First-principles data

NiTaTe5 (space group Cmcm)
functional: r2SCAN+rVV10
calculated density: 7.80 g/cm3
ΔE vs. competing phases: -21 meV per atom
cohesive energy (E<sub>coh</sub>): 4.01 eV per atom
N(E<sub>F</sub>): 0.27 per eV per atom

NaPa<sub>3</sub>O<sub>8</sub> (space group C2/m)
functional: r2SCAN+rVV10
calculated density: 8.98 g/cm3
cohesive energy (E<sub>coh</sub>): 7.46 eV per atom

Na<sub>9</sub>Ga<sub>25</sub>N<sub>25</sub> (space group P3m1)
functional: DFT-r2SCAN
calculated density: 4.65 g/cm3
ΔE vs. competing phases: 38 meV per atom
cohesive energy (E<sub>coh</sub>): 3.91 eV per atom
N(E<sub>F</sub>): 0.07 per eV per atom

RbBaAs (space group P-62m)
functional: r2SCAN+rVV10
calculated density: 4.39 g/cm3
ΔE vs. competing phases: 68 meV per atom
cohesive energy (E<sub>coh</sub>): 2.97 eV per atom